Simulation summary

At the revTPSS level, Pb2UP2O10 in C2/m, No. 12 (remark: doubtful: it includes the strain energy of another functional's geometry) shows a formation energy of -2.2 eV atom⁻¹.

According to DFT-PBEsol, PbCd4S3Se2 in R3m has a formation energy of -0.5 eV atom⁻¹.

According to AM05, MnAu2Sn in Fm-3m, No. 225 has a near-Fermi-level density of states (DOS, window half-width ≈ 0.2 eV) of 0.295 states/eV per atom, an average Fermi velocity of 8.398 10⁵ m/s, a DOS spin polarization near E_F of -41.76 % and a largest on-site spin moment of 4.157 Bohr magnetons.

According to DFT-r2SCAN, CaPt6B2 in P6/mmm, No. 191 (at 3 GPa) has a mean atomic volume of 16 A^3/atom.

According to DFT-PBEsol, Ba2In7Sn in P-4m2, No. 115 (-0.5% uniaxial deformation along [110]) (remark: doubtful) has a near-Fermi-level density of states (DOS, window half-width ≈ 0.2 eV) of 0.288 states/eV per atom.

At the DFT-r2SCAN level, Ti3Pt3Si2Ge in P-6, No. 174 shows a formation energy of -1.0 eV atom⁻¹.

At the r2SCAN+rVV10 level, NbMoAl6 in P4/mmm, No. 123 shows a mean atomic volume of 15 A^3/atom.

At the v2-sregTM level, Y3Rh2AuIn3 in P-62m, No. 189 shows a near-Fermi-level density of states (DOS, window half-width ≈ 0.2 eV) of 0.635 states/eV per atom.

At the DFT-PBEsol level, BaFeSbO6 in P312, No. 149 (ferromagnetic order) shows a formation energy of -1.8 eV atom⁻¹.

At the DFT-PBEsol level, CaMgMo2N6 in P1, No. 1 (remark: doubtful: it relaxed to a cell whose proportions differ from the given one's by over 8%) shows a mean atomic volume of 14 A^3/atom.

At the DFT-HSE06 level, Ba2HfO4 in I4/mmm, No. 139 shows a mean atomic volume of 17 A^3/atom.

According to DFT-PBEsol, Fe3In2Si4 in Cmcm, No. 63 (remark: without LO-TO splitting) has a top zone-centre optical mode of 441 cm-1.

At the r2SCAN+D3(BJ) level, TiPt2Se3Te3 in P31m, No. 157 ((0001)-plane biaxial strain: +2.4%, cell clamped out of plane) shows an average nearest-neighbor distance of 2.584 angstrom, a minimum first-shell distance around Te of 2.664 angstrom and a longest Te bond length in the first coordination shell of 2.864 angstrom.

According to rev-vdW-DF2, WSn2S4Se2 in C2/m, No. 12 has a near-Fermi-level density of states (DOS, window half-width ≈ 0.2 eV) of 0.551 states/eV per atom.

At the MACE-MPA-0 (machine-learned potential) level, SrIr2In9 in P6/mmm, No. 191 shows a mean atomic volume of 25 A^3/atom.

According to DFT-HSE06, Sr2Ca2AsBiO in I4mm, No. 107 has a mass per unit volume of 4.905 g/cm3, an average nearest-neighbor distance of 2.765 angstrom, a unit cell dimension a of 4.719 angstrom, a c-axis lattice parameter of 16.88 angstrom and an average As-site bond length (9 nearest neighbors) of 3.266 angstrom.

According to DFT-PBEsol, Hf2Sn2C3O in R-3m, No. 166 (at 15 GPa) has a near-Fermi-level density of states (DOS, window half-width ≈ 0.2 eV) of 0.308 states/eV per atom, a Voigt–Reuss–Hill shear modulus of 119.8 GPa, a Hill-averaged Young's modulus of 309.3 GPa, a C11 of 476.8 GPa, a C12 of 150.0 GPa and a C13 of 146.5 GPa.

At the DFT-PBEsol level, NiAu5Ga2Bi2 in P3m1 (remark: doubtful) shows a c-axis lattice parameter of 12.19 angstrom.

At the rev-vdW-DF2 level, W2SeTe3 in Pm (+2.25% biaxial strain in the (001) plane) shows a mean atomic volume of 26 A^3/atom.

At the MACE-MPA-0 (machine-learned potential) level, Ta3IrNi3Si5 in R3m, No. 160 shows a mean atomic volume of 15 A^3/atom.

According to DFT-r2SCAN, K2N2Cl in C2/m, No. 12 (+1.5% uniaxial deformation along [100]) has a near-Fermi-level density of states (DOS, window half-width ≈ 0.2 eV) of 0.535 states/eV per atom, a strain energy per atom of 0.309 meV per atom and a uniaxial stress (tension positive) of 0.307 GPa.

At the DFT-PBEsol level, Mn3Co5 in Pmm2, No. 25 shows a formation energy of 0.0 eV atom⁻¹.

According to DFT-PBEsol, MnFePtNi5 in Amm2, No. 38 (+1% uniaxial deformation along [100]) has a near-Fermi-level density of states (DOS, window half-width ≈ 0.2 eV) of 0.748 states/eV per atom, a DOS spin polarization near E_F of -29.26 %, a largest on-site spin moment of 3.281 Bohr magnetons, a strain energy per atom of 0.611 meV per atom and a uniaxial stress (tension positive) of 1.772 GPa.

At the SCAN level, PdGeS3 in C2/m shows an optical absorption threshold at 10 per micron of 2.234 eV, an optical reflectivity at a wavelength of 589 nm of 31.92 %, a refractive index at a wavelength of 589 nm of 3.571, a k (589 nm) of 0.292, a refractive index at a wavelength of 193 nm of 2.206 and a k (193 nm) of 1.509.